Computed values

| formula | theory | remark | splitting ΔE to the next level [meV] |
|---|---|---|---|
| +0.6% strained SiC with P doping of 3 × 10¹⁶ cm⁻³ | VASP (r2SCAN) | the next with an even envelope | 32.4 |
| Al-doped Si (1×10¹⁶ cm⁻³) under a strain of +0.6% | VASP (PBEsol) | the next with an even envelope | 28.7 |
| −0.4% strained GaP with Mg doping of 4 × 10¹⁶ cm⁻³ | VASP (r2SCAN) | the next with an even envelope | 16.0 |
| Si with 1×10¹³ cm⁻³ As at −0.3% strain | VASP (r2SCAN) | the next with an even envelope | 10.1 |
| InP with 1×10¹³ cm⁻³ Cd at +0.5% strain | VASP (r2SCAN) | the next with an even envelope | 23.5 |
| boron-doped silicon (1.5×10¹⁴ cm⁻³) at a strain of +0.5% | effective-mass theory with HSE06 parameters and dopant level | the next with an even envelope | 26.5 |
| GaP (dopant: Be, dopant density: 1×10¹⁵/cm³, applied strain: +0.5%) | VASP (r2SCAN) | the next with an even envelope | 28.9 |
| InP doped with Be to 5×10¹³ cm⁻³ at a strain of +0.6% | VASP (r2SCAN) | the next with an even envelope | 25.7 |